Calculated properties

When the (P_Ge + P_Si) complex in zinc-blende SiGe (an ordered alloy, charge +1, spin 1/2, about C3v symmetry, nucleus: Ge with 1 P at 2.38 Å and 3 Si at 2.39 to 2.41 Å, 2.38 Å from the atom with the most spin, mean of 3 alike) is calculated with r2SCAN on HSE06 geometries (remark: the isotropic part lacks core polarization), the ⁷³Ge Fermi contact hyperfine interaction is 0.50 MHz and the anisotropic ⁷³Ge hyperfine coupling constant b (A∥ = a + 2b) is -0.69 MHz. We ran DD-r2SCAN on the (Te_Si + Te_Si) complex in Si (in its lowest form at each charge) and found that its trace of the relaxation volume tensor for q = +1, E_F at the VBM is 25.0 Å^3, its trace of the relaxation volume tensor for q = +1, E_F at the CBM is 22.3 Å^3, its strain derivative of the defect formation energy, dE_f/dε, for biaxial tension in the (001) plane, q = +1, E_F at the VBM is -196 meV/%, its rate of change of the formation energy with uniaxial-stress tensile strain along [110], q = +1, Fermi energy at the valence band edge, lowest value over orientations is -107 meV/% and its upper limit over orientations of the formation energy vs. tensile strain slope, uniaxial stress along [110], charge +1, Fermi energy at the valence band edge is -76 meV/%. We ran DFT (r2SCAN) on an extra Cl atom in amorphous Ti42Si8N50 (in one cell, at the highest saddle of the easiest endless path, with nearby atoms Ti 2.24, Ti 2.37, Si 2.44, Ti 2.47, N 2.57 Å away, without zero-point energy) (remark: not checked against measurements; a most stable site has a host atom moved to another place, and a lower one may have been missed; for H in metallic glasses such barriers are mostly above the measured ones; a learned potential made the glass) and found that its diffusion energy barrier is 4.30 eV. We ran DFT (r2SCAN) on P42/nmc HfO2 containing 3.12% uncompensated V_O per O site (clamped to the polar phase's (001) plane at -2% biaxial strain, in its own lowest orientation, Hf32O62 cell) (remark: the same calculation in r2SCAN+rVV10 missed its lab check; the tetragonal cell has distorted in this method) and found that its total energy difference with respect to the Pca2_1 ferroelectric film is 60.4 meV per formula unit. When the surface reaction HCOOH* → COOH* + H* over Ru(0001) at a Me-amd coverage of 3.1 per nm² (1.59 nm² cell, Me-amd: N,N'-dimethylacetamidinate) is calculated with harmonic transition-state theory on RPBE//rev-vdW-DF2, the 300 °C reverse rate constant per site at unit coverages, log10(k/s⁻¹) is 2.9. We ran RPBE ΔSCF on r2SCAN+rVV10 geometries on a C atom (bonded to 3 H and C; one of 2 alike) of intact adsorbed ZnEt2 on clean (111) surface of copper (coverage 0.67 per nm²) (remark: its lab check passed, but had no case like this; at best metastable, as a reacted form is lower) and found that its C 1s BE (vs. E_F, one-point calibration to experiment) is 284.15 eV. When an O atom (in C9H24N3O3Zr; bonded to H and O) of the adsorbed product of the step O-Zr(NEtMe)3* + O3 → O-Zr(NEtMe)2(NMeCHMe-OOOH)* (earlier: Zr(NEtMe)4 binds at O-H and loses NEtMe as HNEtMe) on (101)-oriented α-cristobalite SiO2 with a single-silanol surface concentration of 4.9 × 10¹⁴ cm⁻² (coverage 0.61 per nm²) is calculated with r2SCAN ΔSCF on r2SCAN+rVV10 geometries (remark: not checked against measurements; the product may have lower forms), the O 1s BE shift due to initial-state effects (reference: O attached to one O in an isolated O3 molecule) is -0.75 eV. When a Pd_Hf center in m-HfO2 (charge -1, spin 1/2, about C1 symmetry, nucleus: O with 3 Hf at 2.07 to 2.18 Å and 1 Pd at 2.24 Å, 2.24 Å from the atom with the most spin) is calculated with hybrid DFT (HSE06), the ¹⁷O principal hyperfine coupling constant (smallest in magnitude) is -56.2 MHz, the ¹⁷O principal hyperfine coupling constant (middle by magnitude) is -56.3 MHz, the oxygen-17 hyperfine interaction tensor eigenvalue farthest from zero is -105 MHz and the A_iso^core(¹⁷O) is 12.7 MHz. We ran DD-r2SCAN on a Nb_Ga center in beta-Ga2O3 (on the Ga site with 6 O neighbours at a mean 2.00 Å, net spin 0 μB at charge +2 and 1 μB at charge +1) (remark: the host also self-traps holes; such values missed their lab check) and found that its E_em for hole capture at q = +1 (vertical, if radiative) is 2.49 eV and its vertical absorption energy for exciting a valence band electron to the defect at charge +2 is 4.78 eV. We ran DD-r2SCAN on interstitial Fe in alpha-Al2O3 (R-3c) (net spin 3 μB at charge +1 and 2 μB at charge 0) (remark: such barriers missed their lab check, and real ones can be far lower) and found that its classical activation energy for electron capture at charge +1, from the CC diagram is 0.07 eV and its ΔE_b for e⁻ capture (Marcus), initial charge state +1 is 0.06 eV. When the recoil ejection of Si from the surface of β-Si3N4 (10-10), starting from the bare surface, with 3 O in place of 2 N at 3.0 per nm² (kick along the outward normal to the Si atom, which has 1 Si-N and 3 Si-O bonds to the surface and lies 1.04 Å below the highest atom, 1.32 nm² cell at 0 K) is calculated with HSE06 on r2SCAN geometries (remark: not checked against measurements), the energy cost of removing a neutral silicon atom with all atomic positions fixed is 18.59 eV. When the wet-etch step in which H3PO4 and H3O⁺ in water jointly break the Si-N bond of the SiCN cluster model Si(CH3)(OH)2-NHSiH3 (3 further explicit waters, etchant at 1 mol/L, its parts already together, associative path) is calculated with PBE0-D3(BJ)/SMD//B3LYP-D4 (remark: this method missed its lab check; in ωB97M-V/SMD it lies below a neighboring minimum, so is no barrier from that side), the free energy of the second transition state (Si–N bond breaking) relative to the isolated reactants at 25 °C is 11.2 kJ mol⁻¹. We ran r2SCAN+rVV10 on a surface Ir atom (bonded to 9 Ir, and to C of the adsorbate; 0.1 Å above the adsorbate-free surface's top heavy atom; one of 2 alike) beside the adsorbed product of the step Et* → CH2=CH2* + H* (earlier: Et is adsorbed alone) on bare Ir(111) (coverage 0.98 per nm²) (remark: the product may have lower forms) and found that its d_min(Ir–Ir) is 2.69 Å, its longest Ir–Ir bond is 2.76 Å and its Ir–C bond length to the adsorbate is 2.14 Å. We ran DFT (r2SCAN) on a Ga atom (bonded to 4 O; 2.80 Å from the defect) at interstitial H (charge +1; as a hydroxyl; nearest metals Ga at 2.4 Å, Ga at 2.4 Å, Ga at 2.8 Å, Zn at 2.9 Å and Ga at 3.0 Å) in amorphous gallium zinc oxide with an atomic Ga:Zn ratio of 5:1 (remark: such values missed their lab check; a learned potential made the glass) and found that its C_Q (e²qQ/h) of ⁷¹Ga is -17.9 MHz and its quadrupole asymmetry parameter η is 0.54. When an In atom (bonded to 5 O at 2.01 to 2.24 Å) in amorphous indium gallium oxide with an atomic In:Ga ratio of 3:1 (defect-free, quenched sample 7) is calculated with DFT (r2SCAN) (remark: such values missed their lab check, which had only other elements; a learned potential made the glass; the sign means little, as η is near 1), the C_Q (e²qQ/h) of ¹¹⁵In is 265 MHz and the quadrupole asymmetry parameter η is 0.98. When *CH2CHCO → *CHCHCO + *H over Ni(111) is calculated with rev-vdW-DF2 (remark: not checked against measurements), the ΔE_rxn (species adsorbed separately) is -0.17 eV. We ran DFT (LDA) on a bilayer of GaSe-type GaInS2 (S-Ga-In-S from the bottom) on GaSe-type GaInS2 (S-In-Ga-S from the bottom) in AbbA CbbC stacking (sites lettered from the bottom, anions in capitals) (remark: not checked against measurements) and found that its energy vs. the AbbA BaaB stacking is -3.09 meV per unit cell, its distance from the top atomic plane of the lower layer to the bottom atomic plane of the upper layer is 2.865 Å, its frequency of the shearing vibration between rigid layers is 18.9 cm^-1 and its layer-breathing phonon frequency with the layers treated as rigid is 26.8 cm^-1. When Si on Mo's site (0.4 Å into the electrode from the electrode's outer plane; nearest its centre are Si at 0.0 Å, Mo at 2.5 Å and Mo at 2.5 Å) in a stack of m-HfO2(010) between two Mo(110) contacts (5.6 extra O/nm²) is calculated with PBEsol on r2SCAN geometries (remark: atoms' shifts narrowly missed their lab check; one small model of the interface; includes a wider rearrangement of the stack), the defect-induced initial-state Mo 3d binding-energy shift averaged over 2 atoms 2.5 Å from the defect center is -0.12 eV, the defect-induced Mo 3d XPS binding energy shift in the initial-state approximation for the one atom of the lower-valued of 2 types located 2.6 Å from the center of the defect is 0.03 eV, the initial-state Mo 3d core-level shift (CLS) in binding energy due to the defect for a single atom at 2.6 Å from its centre (higher in value of 2 inequivalent sites there) is 0.11 eV, the initial-state shift in the 3d binding energy of one molybdenum atom caused by the defect centered 2.7 Å away is -0.11 eV, the initial-state shift in the 1s binding energy of one oxygen atom caused by the defect centered 2.8 Å away is -0.35 eV and the defect-induced initial-state Mo 3d binding-energy shift averaged over 2 atoms 2.8 Å from the defect center is 0.05 eV. We ran rev-vdW-DF2 on Rh(EtCp)(chd) adsorbed on Rh(111) precovered with 7.6 O per nm² (1.57 nm² cell, chd: 1,3-cyclohexadiene) (remark: this method missed its lab check on clean surfaces; the layer rearranges into a lower form than its reference; includes a transfer of charge that depends on the cell, and is probably overstated; the layer has a lower arrangement that the search missed; the search may have missed a lower arrangement of the layer; it binds differently on the clean surface) and found that its shift in adsorption energy vs. the clean surface (positive if weaker) is 0.26 eV. We ran rev-vdW-DF2 on the reaction Mo((CH3)3CN)2Cl2(g) + 2 Al(CH3)3(g) → Mo(s) + 2 Al(CH3)2Cl(g) + 2 CH3C(CH2)CH3(g) + 1/2 HCN(g) + 3/4 H2(g) + 3/4 N2(g) + 3/2 CH4(g) (remark: this method missed its lab check, putting depositions too far uphill) and found that its ZPE-uncorrected reaction energy (electronic energies only) is 0.40 eV, its Gibbs reaction energy at 200 °C, all gases at 1 bar each is -3.02 eV, its Gibbs reaction energy at 300 °C, all gases at 1 bar each is -3.65 eV and its Gibbs reaction energy at 400 °C, all gases at 1 bar each is -4.28 eV. When interstitial Ni in Dy2O3 (Ia-3) is calculated with r2SCAN with HSE06 band edges (remark: a lower state may be missing; a further charge may be stable; the carriers may be the host's own; a charge may not be stable), the most positive stable charge is 4 e. We ran r2SCAN+rVV10 on a F_i center in rhombohedral Bi2Se3 (R-3m, rhombohedral) and found that its Bader charge on F for defect charge state q = +1 is -0.78 e and its Bader charge on F for defect charge state q = -1 is -0.79 e. We ran PBEsol on r2SCAN geometries on interstitial Y in Si-rich a-SiN:H (13 at.% H) (mean over cells' lowest sites) (remark: not checked against measurements; the glass is a bond-switching model; a charge between them is left out, as it didn't stay on the guest) and found that its charge-state transition level (+/3+) referenced to the VBM is 0.02 eV. When SiH2I adsorbed on Si-terminated tetragonal MoSi2(112) precovered with 3.6 (Cp) per nm² (1.65 nm² cell) is calculated with r2SCAN+rVV10//rev-vdW-DF2 (remark: the same calculation in rev-vdW-DF2 missed its lab check on clean surfaces; the layer rearranges into a higher form than its reference, and a lower one may exist; the search may have missed a lower arrangement of the layer; the clean surface's cell may differ in width), the shift in adsorption energy vs. the clean surface (positive if weaker) is 1.06 eV.